Compound, System, Theory, Remark, Result
a-InGaZnO (In:Ga:Zn = 2:3:1), "O atom (bonded to 1 In and 2 Ga; 3.06 Å from the defect) at an O vacancy (charge 0; the missing O was bonded to 2 In, 1 Ga and 1 Zn; nearest metals Zn at 1.6 Å, Ga at 1.7 Å, In at 2.4 Å, In at 2.6 Å and In at 3.5 Å)", r²SCAN, such values missed their lab check; a learned potential made the glass, C_Q (e²qQ/h) of ¹⁷O 4.64 MHz; EFG asymmetry parameter η 0.32
In-Ga-O in the amorphous phase (In:Ga at. ratio 2:1), "O atom (bonded to 3 Ga; 3.67 Å from the defect) at interstitial H (charge +1; as a hydroxyl; nearest metals In at 2.4 Å, In at 2.4 Å, In at 3.0 Å, Ga at 3.1 Å and Ga at 3.1 Å)", r²SCAN, "not checked against measurements; a learned potential made the glass; without the cell's charged background, about 0.2 eV higher per unit of positive charge; with the core hole its sign may differ", "ΔE_B(O 1s, initial state) with respect to the pristine-film O average 0.41 eV; ΔE_B(O 1s, initial state) with respect to the same site in the defect-free cell -0.01 eV"